First-principles data

[sX-LDA] zinc-blende ZnS (F-43m): calculated largest eigenvalue gap in the neighborhood of the Fermi level = 2.990 eV, calculated HOMO-LUMO gap = 2.990 eV [experimental value: band gap 3.6 eV (sphalerite, at Γ)]
[rev-vdW-DF2] 2H-VS2 (P63/mmc): volume per atom = 17.0 Å³/atom
[DFT-r2SCAN] orthorhombic Ca2Pt2Ge (Fdd2): N(E) within ~0.4 eV of EF = 0.367 states/eV per atom
[DFT-PBEsol] tetragonal Ir4Cu (I4/m): incompressibility = 338 GPa
[DFT-r2SCAN] triclinic Li2AgMnCl6 (P1), neutral Li monovacancy (site 2 of 2), 30 atoms per supercell: calculated largest eigenvalue gap in the neighborhood of the Fermi level = 0.912 eV, calculated HOMO-LUMO gap = 0.105 eV
[DFT-r2SCAN] Pt6Pd5Ga (Immm): volume per atom = 15.0 Å³/atom
[DFT-PBEsol] monoclinic Bi5As3Se12 (Pm) (remark: doubtful: it relaxed to a cell whose proportions differ from the given one's by over 8%): volume per atom = 26.4 Å³/atom
[DFT (LDA)] L12 TiAl3 (Pm-3m), Nb substituting for Ti, 1 in 8: N(E) within ~0.4 eV of EF = 0.568 states/eV per atom